formula; system; theory; remark; Si-F distance at the transition state (a bond that the reaction forms) [Å]; O-H distance at the transition state (a bond that the reaction forms) [Å]; F-H distance at the transition state (a bond that the reaction breaks) [Å]; Si-O distance at the transition state (a bond that the reaction breaks) [Å]; lower bound on the transition state's imaginary frequency [cm-1]
a-SiO2 slab carrying 1.4 free OH per nm² of surface; etch step (*O)3SiF + HF(g) → (*O)2SiF2 + *OH (HF breaking the Si-O back bond), at the Si atom initially bonded to one F (1.58 Å) and three O (1.62, 1.64, 1.66 Å), 1.66 Å bond cleaved, 1.45 nm² surface cell; r2SCAN+rVV10; "one patch of a glass that a learned potential made; one site of one small amorphous model; the surface is metastable, as it has a lower form"; 2.08; 1.25; 1.12; 1.83; 523